Calculated properties

Q: What does DFT-PBE give for CSi (No. 156) (uniaxial [0001] strain of +3%, laterally clamped)?
A: The electron band mass is 0.35 m_0.
Experiment gives unstrained CSi (phase not stated) an electron mass of 0.6 m_e.